DFT results

Crystal & Space group & System & Functional & Result \\
\hline
Zr3Rh3Al2Ga & Amm2 & - & WC & density of states within about 0.2 eV of the Fermi level 0.643 states/eV per atom \\
Fe7InN2 & Fm-3m & +1.5% biaxial strain in the (001) plane & HSE06 & density of states within about 0.2 eV of the Fermi level 0.265 states/eV per atom; spin polarisation near the Fermi level -31.45 %; largest spin moment on one atom 3.131 μB \\
Cs$_{2}$CrClBr$_{5}$ & #107 & - & PBEsol & density of states within about 0.2 eV of the Fermi level 1.030 states/eV per atom; spin polarisation near the Fermi level 75.27 %; largest spin moment on one atom 2.293 μB \\
Nb2Ta4Mo3 & P-3m1 & on the lattice of Nb2W4Mo3 & PBEsol & density of states within about 0.2 eV of the Fermi level 0.808 states/eV per atom \\
AuSn & Pm-3m & - & r2SCAN & density of states within about 0.2 eV of the Fermi level 0.409 states/eV per atom; energy relative to the P4/mmm structure -2.60 meV/atom \\
potassium tetrafluoroaurate(III) & #123 & - & HSE06 & density of states within about 0.2 eV of the Fermi level 0.092 states/eV per atom \\
L12 TaCo$_{3}$ & #221 & - & MS0 & density of states within about 0.2 eV of the Fermi level 0.535 states/eV per atom; mean Fermi velocity 3.228 10⁵ m/s \\
tantalum niobium silicide (TaNb$_{2}$Si$_{2}$) & #127 & (110) in-plane biaxial strain of +0.8% & r2SCAN & density of states within about 0.2 eV of the Fermi level 0.561 states/eV per atom; energy relative to the unstrained cell 2.290 meV/atom; mean in-plane stress, positive in tension 3.117 GPa \\